DFT results

Formula; Symmetry; Case; Functional; Remark; Result
ordered Hf0.5Zr0.5O2; No. 2; manganese dopant on a hafnium site (MnHf), ordered compound, μi set to the pure elements; rev-vdW-DF2 with HSE06 band edges; not checked against measurements; "energy of defect formation with the Fermi level at the gap centre 6.43 eV; most stable charge state with the Fermi level at midgap -1 e"
the reaction Ru(acac)2(CO)2* → Ru(CH3C(O)CHC(CH2)O)(acac)(CO)2* + H* on Ru(10-15) precovered with 5.9 CO per nm²; -; 1.69 nm² cell, acac: acetylacetonate; optB88-vdW//rev-vdW-DF2; the same calculation in rev-vdW-DF2 missed its lab check on clean surfaces' barriers; intrinsic activation energy of the surface step, from the adsorbed reactant 0.75 eV